First-principles data

La2AsSe in P4/mmm, No. 123, neutral As-site vacancy, 32 atoms/cell | r2SCAN meta-GGA | average outward displacement of the defect's nearest neighbors 0.079 angstrom | maximum atomic displacement in the host lattice 0.094 angstrom
Sr8AuAs5 (strontium gold arsenide) in I-4, No. 82, neutral As-site vacancy (site 2 of 2), 28 atoms/cell | r2SCAN meta-GGA | average outward displacement of the defect's nearest neighbors 0.093 angstrom | maximum atomic displacement in the host lattice 0.269 angstrom
ordered In0.5Al0.5P in Aem2, No. 39, neutral P-site vacancy (next to 2 Al and 2 In), 32 atoms/cell | r2SCAN meta-GGA | average outward displacement of the defect's nearest neighbors -0.108 angstrom | maximum atomic displacement in the host lattice 0.645 angstrom
Yb4Bi3 in I-43d, neutral Yb-on-Bi antisite, 28-atom cell | DFT (PBEsol) | average outward displacement of the defect's nearest neighbors 0.210 angstrom | maximum atomic displacement in the host lattice 0.243 angstrom
MgV2O4 in R3m, neutral Mg vacancy (4-fold site), 28-atom cell | DFT (PBEsol) | average outward displacement of the defect's nearest neighbors 0.082 angstrom | maximum atomic displacement in the host lattice 0.172 angstrom
CsInF3 (cesium indium fluoride) in R-3, No. 148, neutral In-site vacancy (site 1 of 2), 30 atoms/cell | r2SCAN meta-GGA | average outward displacement of the defect's nearest neighbors 0.699 angstrom | maximum atomic displacement in the host lattice 0.734 angstrom
Y2Rh3Si in R-3m, neutral Y-on-Rh antisite, 24-atom cell | r2SCAN meta-GGA | average outward displacement of the defect's nearest neighbors 0.105 angstrom | maximum atomic displacement in the host lattice 0.218 angstrom
In3GaAl2P6 (indium gallium aluminum phosphide) in Cm, No. 8, neutral P-site vacancy (site 5 of 6), 36 atoms/cell | r2SCAN meta-GGA | average outward displacement of the defect's nearest neighbors -0.145 angstrom | maximum atomic displacement in the host lattice 0.681 angstrom
ordered In0.5Al0.5N in Pmn2_1, No. 31, neutral N-site vacancy (site 3 of 4), 32 atoms/cell | r2SCAN meta-GGA | average outward displacement of the defect's nearest neighbors 0.024 angstrom | maximum atomic displacement in the host lattice 0.244 angstrom
Nb5B2As in Fmmm, No. 69, neutral Nb-site vacancy (3-fold site), 32 atoms/cell | r2SCAN meta-GGA | average outward displacement of the defect's nearest neighbors 0.051 angstrom | maximum atomic displacement in the host lattice 0.120 angstrom
K3BiAs6Se12 in P-3, No. 147, neutral As-site vacancy, 44 atoms/cell | r2SCAN meta-GGA | average outward displacement of the defect's nearest neighbors -0.373 angstrom | maximum atomic displacement in the host lattice 1.616 angstrom
ordered Ge0.6Si0.4 in I-4m2, No. 119, neutral Ge-on-Si antisite (site 1 of 2), 30 atoms/cell | r2SCAN meta-GGA | average outward displacement of the defect's nearest neighbors 0.039 angstrom | maximum atomic displacement in the host lattice 0.039 angstrom
Ti-Nb-Ru-Al compound Ti2NbRu6Al3 in C2/m, No. 12, neutral Al-site vacancy (site 2 of 2), 24 atoms/cell | r2SCAN meta-GGA | average outward displacement of the defect's nearest neighbors -0.022 angstrom | maximum atomic displacement in the host lattice 0.030 angstrom
Ba2CaCr2O6 (barium calcium chromium oxide) in I4/mmm, No. 139, neutral O-site vacancy (next to 1 Cr), 44 atoms/cell | r2SCAN meta-GGA | average outward displacement of the defect's nearest neighbors 0.195 angstrom | maximum atomic displacement in the host lattice 0.195 angstrom
Ir-Rh compound Ir3Rh5 in Pmm2, No. 25, neutral Ir-site vacancy (site 1 of 2), 32 atoms/cell | r2SCAN meta-GGA | average outward displacement of the defect's nearest neighbors -0.030 angstrom | maximum atomic displacement in the host lattice 0.044 angstrom
Li2ClBr in P-4m2, neutral Br vacancy, 32-atom cell | r2SCAN meta-GGA | average outward displacement of the defect's nearest neighbors -0.181 angstrom | maximum atomic displacement in the host lattice 0.183 angstrom
TiPdCuIn in F-43m, neutral In-on-Cu antisite, 32-atom cell | r2SCAN meta-GGA | average outward displacement of the defect's nearest neighbors 0.106 angstrom | maximum atomic displacement in the host lattice 0.111 angstrom
Mn2GeS4 in Fd-3m, neutral Ge-on-Mn antisite, 28-atom cell | r2SCAN meta-GGA | average outward displacement of the defect's nearest neighbors 0.011 angstrom | maximum atomic displacement in the host lattice 0.031 angstrom
Cr-Mn-Al compound CrMn2Al in P4/mmm, No. 123, neutral Mn-on-Cr antisite, 32 atoms/cell | DFT (PBEsol) (remark: doubtful) | average outward displacement of the defect's nearest neighbors 0.009 angstrom | maximum atomic displacement in the host lattice 0.029 angstrom
ordered Hf0.5Ti1.5Ga in Pmc2_1, No. 26, neutral Ti-on-Ga antisite (next to 1 Hf and 8 Ti), 24 atoms/cell | r2SCAN meta-GGA | average outward displacement of the defect's nearest neighbors 0.010 angstrom | maximum atomic displacement in the host lattice 0.138 angstrom
Sc5Se4 in I4/m, neutral Sc vacancy (5-fold site), 27-atom cell | r2SCAN meta-GGA | average outward displacement of the defect's nearest neighbors 0.035 angstrom | maximum atomic displacement in the host lattice 0.095 angstrom
Rb3LuP2O8 in P-3m1, No. 164, neutral P-site vacancy, 42 atoms/cell | r2SCAN meta-GGA (remark: doubtful: the result may have an error that comes from the set-up or the analysis) | average outward displacement of the defect's nearest neighbors -0.535 angstrom
ZrTi2GeO8 in Cm, No. 8, neutral O-site vacancy (site 3 of 8), 36 atoms/cell | r2SCAN meta-GGA | average outward displacement of the defect's nearest neighbors -0.098 angstrom | maximum atomic displacement in the host lattice 0.183 angstrom
Sc-Zr-Zn compound ScZrZn2 in P4/mmm, No. 123, neutral Zn-on-Zr antisite, 32 atoms/cell | r2SCAN meta-GGA (remark: doubtful: the result may have an error that comes from the set-up or the analysis) | average outward displacement of the defect's nearest neighbors -0.065 angstrom
Mo4Al3 in I4/mmm, neutral Mo vacancy (next to 6 Al and 8 Mo), 35-atom cell | r2SCAN meta-GGA | average outward displacement of the defect's nearest neighbors -0.038 angstrom | maximum atomic displacement in the host lattice 0.132 angstrom
LiCd2AlSe4 in I-4, neutral Se vacancy, 40-atom cell | DFT (PBEsol) | average outward displacement of the defect's nearest neighbors -0.354 angstrom | maximum atomic displacement in the host lattice 0.771 angstrom
SrPd6Sb4 (strontium palladium antimonide) in P-6m2, No. 187, neutral Pd-on-Sb antisite (9-fold site), 33 atoms/cell | r2SCAN meta-GGA | average outward displacement of the defect's nearest neighbors 0.069 angstrom | maximum atomic displacement in the host lattice 0.084 angstrom
Cd2OS in Cm, neutral O vacancy (site 1 of 2), 32-atom cell | HSE06 hybrid DFT | average outward displacement of the defect's nearest neighbors -0.155 angstrom | maximum atomic displacement in the host lattice 0.409 angstrom
Cs2NaAlF6 (cesium sodium aluminum fluoride) in Fm-3m, No. 225, neutral F-site vacancy, 40 atoms/cell | r2SCAN meta-GGA | average outward displacement of the defect's nearest neighbors 0.060 angstrom | maximum atomic displacement in the host lattice 0.109 angstrom
sodium sulfite (Na2SO3) in P-3, No. 147, neutral Na-site vacancy (site 1 of 3), 36 atoms/cell | r2SCAN meta-GGA | average outward displacement of the defect's nearest neighbors 0.100 angstrom | maximum atomic displacement in the host lattice 0.227 angstrom
ordered In0.2Al0.8P0.8Sb0.2 in R3m, No. 160, neutral In-on-Al antisite (site 4 of 4), 40 atoms/cell | r2SCAN meta-GGA | average outward displacement of the defect's nearest neighbors 0.128 angstrom | maximum atomic displacement in the host lattice 0.135 angstrom
NaFe2BiO6 (sodium iron bismuth oxide) in R3, No. 146, neutral Bi-site vacancy, 40 atoms/cell | r2SCAN meta-GGA | average outward displacement of the defect's nearest neighbors 0.132 angstrom | maximum atomic displacement in the host lattice 0.195 angstrom